Simulation summary

r2SCAN+rVV10 run on unsupported (-111) nanosheet comprising 8 cationic layers of m-ZrO2 (P21/c), H2O coverage of 4 per 44 Å² on each side (remark: not checked against measurements; some molecules are loosely bound and turn easily; sensitive to the arrangement of H) finished: mean bond length of O bound to 3 cations (at the face with the lower vacuum level) = 2.13 Å, mean Bader charge of O bound to 3 cations (at the face with the lower vacuum level) = -1.32 e, mean bond length of O bound to 4 cations (at the face with the lower vacuum level) = 2.20 Å, mean Bader charge of O bound to 4 cations (at the face with the lower vacuum level) = -1.36 e, mean bond length of OH bound to 1 cation (at the face with the lower vacuum level) = 2.17 Å, mean Bader charge of OH bound to 1 cation (at the face with the lower vacuum level) = -0.69 e
r2SCAN+rVV10 run on free-standing Hf0.5Zr0.5O2 slab (parent phase: polar orthorhombic Pca21, orientation: (111), cation layers: 5), polar c axis, layer-by-layer Hf/Zr ordering, coverage of 3 H2O on each face with 1 H⁺ relocated from the positive to the negative face, both per 45 Å² (remark: not checked against measurements) finished: mean bond length of O bound to 3 cations (at the polarization's positive face) = 2.14 Å, mean Bader charge of O bound to 3 cations (at the polarization's positive face) = -1.32 e, mean bond length of O bound to 4 cations (at the polarization's positive face) = 2.17 Å, mean Bader charge of O bound to 4 cations (at the polarization's positive face) = -1.34 e, mean bond length of OH bound to 1 cation (at the polarization's positive face) = 2.06 Å, mean Bader charge of OH bound to 1 cation (at the polarization's positive face) = -0.67 e
r2SCAN+rVV10 run on wurtzite ZnO (0001) slab model (space group P63mc, 4 cation layers, no substrate), OH⁻/H⁺ adsorbed on the positive/negative polar surface, 2 of each per 2×2 supercell of area 36 Å² (remark: not checked against measurements) finished: mean bond length of O bound to 3 cations (at the polarization's negative face) = 1.89 Å, mean Bader charge of O bound to 3 cations (at the polarization's negative face) = -1.25 e, mean bond length of OH bound to 3 cations (at the polarization's negative face) = 2.05 Å, mean Bader charge of OH bound to 3 cations (at the polarization's negative face) = -0.65 e
r2SCAN+rVV10 run on slab model of the tetragonal HfO2 (101) surface (P42/nmc, free-standing, 5 cation layers), HF adsorbed on both surfaces at 4 per 45 Å² each, indexed to lattice parameters 3.6, 3.6 and 5.2 Å (remark: not checked against measurements; it may have no barrier to the lower form; sensitive to the arrangement of H; only metastable) finished: mean bond length of O bound to 3 cations (at the face with the lower vacuum level) = 2.09 Å, mean Bader charge of O bound to 3 cations (at the face with the lower vacuum level) = -1.30 e, mean bond length of O bound to 4 cations (at the face with the lower vacuum level) = 2.20 Å, mean Bader charge of O bound to 4 cations (at the face with the lower vacuum level) = -1.34 e, mean bond length of H2O bound to 1 cation (at the face with the lower vacuum level) = 2.34 Å, mean Bader charge of H2O bound to 1 cation (at the face with the lower vacuum level) = 0.04 e